Computed values

formula, symmetry, case, experimental value, method, remark, result
SbAsTa2O8, Pnn2, -, -, PBE, -, directional harmonic mean hole mass ⟨1/mh*⟩⁻¹ 3.245 m_e
tetragonal TaWC₂, P4/mmm, -, -, PBEsol, doubtful: the cell and its end members may not have kept one structure, TaC–WC mixing energy (Fm-3m endmembers as reference) -3.886 meV atom⁻¹
wurtzite BeTe(11-20), -, 16.0 Å thick film, -, HSE06, -, electron affinity 2.77 eV
tetragonal BaSi₂, I4₁/amd, -, "BaSi2 (Pnma): formation enthalpy = -36.6 kcal/mol, or -0.529 eV/atom (298 K)", RPBE, doubtful: it includes the strain energy of another functional's geometry, heat of formation -0.27 eV/atom
hexagonal CrNbC₂(11-20), P-6m2, 8.7 Å thick film, -, PBE, doubtful, nearest-neighbor distance averaged over all atoms 2.011 Å; separation of the film's two opposite outermost atomic planes 7.363 Å; closest atom–atom distance 1.871 Å
tetragonal CuAuSn(001), I4/mmm, 19.4 Å thick film, -, LDA, doubtful: it includes the strain energy of another functional's geometry, surface energy per unit area 1.01 J/m2
orthorhombic GeSiO₄, Cmmm, "neutral native O interstitial, 24-atom supercell at +2% (001) epitaxial strain ({001} in tetragonal indexing), pure-element chemical potentials", -, PBEsol, -, energy of formation 3.56 eV
orthorhombic YScAl₂N₄, Pmm2, -, -, PET-OMat-S+D3(BJ) (machine-learned potential), -, heat of formation -1.54 eV/atom
MgZnO2, R3m, "(11-20) surface, 4.9 Å film", -, PBE, -, nearest-neighbor distance averaged over all atoms 1.904 Å; separation of the film's two opposite outermost atomic planes 3.270 Å; closest atom–atom distance 1.862 Å
orthorhombic Al₂Ga₂P₃As, Amm2, -, -, PBE0@PBE, -, computed bandgap energy 2.64 eV
trigonal Sn₃SSe₂, P-3m1, -, -, MACE-MPA-0 (machine-learned potential), -, volume per atom 26.8 A^3/atom
MoN, P63/mmc, "neutral N vacancy, 32-atom cell", -, PBE, -, mean outward relaxation of the nearest neighbours around the defect -0.005 Å; max. displacement of host atoms 0.061 Å
rhombohedral CdZnSeTe(11-20), R3m, 6.4 Å thick film, -, PBEsol, -, electron affinity 3.87 eV
triclinic MgCdZn₄O₆, P1, "Cl-on-O substitution (site 2 of 6), 1/12 substitution", -, PBE, -, computed widest gap in the density of states around EF 0.869 eV; computed HOMO-LUMO gap 0.000 eV
rhombohedral ZnSiN₂(11-20), R3m, 4.6 Å thick film, -, HSE06@PBE, -, valence band maximum below the vacuum level 6.55 eV
trigonal YScAlN₃(11-20), P3m1, 6.3 Å thick film, -, PBE, -, electron affinity 1.92 eV
rocksalt MgS, -, -, -, HSEsol, -, computed bandgap energy 3.76 eV
trigonal HfSnS₄, P3m1, "As-on-S substitution (site 4 of 4), 25% As doping", -, rev-vdW-DF2, -, "cell parameter a 3.603 Å; cell parameter along the c axis 12.36 Å; ⟨dNN⟩ (dopant site, 3-fold coordination) 2.816 Å; relative variation of the volume per atom 1.941 %"
rocksalt NaBr(001), -, 14.8 Å thick film, "bulk NaBr (NaCl structure, Fm-3m): band gap = 7.5 eV (approximate value)", HSE06@PBE, -, computed bandgap energy 5.37 eV
orthorhombic ZrP₂(010), Pnma, 5.2 Å thick film, -, LDA, -, vacuum work function 4.41 eV
tetragonal GeSi₃O₈, P-4, "As-on-O substitution (next to 2 Si), 1/16 substitution", -, PBEsol, -, computed widest gap in the density of states around EF 1.732 eV; computed HOMO-LUMO gap 1.068 eV
Mg₄I₅Br₃, -, two-dimensional structure, -, LDA, -, electron affinity 2.94 eV
NbP, P-6m2, "(11-20) surface, 11.5 Å film", -, revPBE, doubtful: it includes the strain energy of another functional's geometry, surface energy per unit area 2.22 J/m2
monoclinic InGaSb₂, C2, -, -, PBEsol, -, bulk modulus K 47 GPa